Calculated properties

hybrid DFT (HSE06) run on RbTlAg2Te2 (P-3m1, no. 164), P-3m1 order with 62% unlike pairs finished: E_form = -0.53 eV/atom